ordered Mg$_{0.75}$Zn$_{0.25}$S in P4/mmm, tetragonal, pressure: 6 GPa
functional: PBEsol
enthalpy relative to the R-3m structure: -0.80 meV/atom